Computed values

## amorphous Si3N4 with 4.3 NH2 and 4.3 NH per nm², reaction [C5H7O2]* + MoO2Br2 → Br* + [C5H7O2]MoO2Br at a full inhibitor layer of acetylacetone (enol) (bound by Hacac + NH2* → C5H7O2* + NH3; 3.4 per nm²), less one molecule per cell,, 1.16 nm² cell, gas at 10 Pa
transition-state theory on optB88-vdW//r2SCAN+rVV10 results
remark: not checked against measurements; its edge-sharing tetrahedra may be unusually reactive; one patch of a glass that a learned potential made; the slab has a lower form; with estimated vibrations
lg(r_net / s⁻¹) per site, competing pathways excluded, T = 250 °C: -16.4
lg(r_net / s⁻¹) per site, competing pathways excluded, T = 400 °C: -12.8
lg(r_net / s⁻¹) per site, competing pathways excluded, T = 550 °C: -10.5

## a-SiO2 (4.1 OH/nm²), reaction [CHO2]* + HfCp(NMe2)3 → NMe2* + [CHO2]Hf(C5H5)(NMe2)2 (HfCp(NMe2)3 = (cyclopentadienyl)tris(dimethylamido)hafnium) at a full inhibitor layer of HCOOH (bound by HCOOH + OH* → CHO2* + H2O; 4.1 per nm²), 1.45 nm² supercell, gas pressure 10 Pa
transition-state theory on r2SCAN+rVV10 results
remark: not checked against measurements; one patch of a glass that a learned potential made; the slab has a lower form; with estimated vibrations
lg(r_net / s⁻¹) per site, competing pathways excluded, T = 150 °C: -15.8
lg(r_net / s⁻¹) per site, competing pathways excluded, T = 250 °C: -13.9
lg(r_net / s⁻¹) per site, competing pathways excluded, T = 350 °C: -12.6

## Cu2O(100) with a bridging OH density of 5.6 nm⁻², as a model of the native oxide on Cu, reaction C4H12NOSi* + H2 → C4H13NOSi + H* at a full inhibitor layer of bis(dimethylamino)dimethylsilane (bound by SiMe2(NMe2)2 + H* → SiC4H12N* + C2H7N; 1.4 per nm²), 1.43 nm² supercell, gas pressure 10 Pa
transition-state theory on rev-vdW-DF2//r2SCAN+rVV10 results
remark: r2SCAN+rVV10 missed its lab check on layers' densities and losses
lg(r_net / s⁻¹) per site, competing pathways excluded, T = 150 °C: -8.5
lg(r_net / s⁻¹) per site, competing pathways excluded, T = 250 °C: -6.4
lg(r_net / s⁻¹) per site, competing pathways excluded, T = 350 °C: -4.9
lg(r_net / s⁻¹) per site, competing pathways excluded, T = 450 °C: -3.9

## W (110), bare, reaction [S]* + MoCp2H2 → H* + [S]MoH(C5H5)2* (MoCp2H2 = bis(cyclopentadienyl)dihydridomolybdenum) at a full inhibitor layer of butanethiol (bound by BuSH → C4H9* + S* + ½ H2; 2.7 per nm²), 1.48 nm² supercell, gas pressure 10 Pa
transition-state theory on rev-vdW-DF2//r2SCAN+rVV10 results
remark: not checked against measurements; a spectator ligand has slipped on or left its metal; with estimated vibrations
lg(r_net / s⁻¹) per site, competing pathways excluded, T = 150 °C: -25.8
lg(r_net / s⁻¹) per site, competing pathways excluded, T = 250 °C: -21.0
lg(r_net / s⁻¹) per site, competing pathways excluded, T = 350 °C: -17.8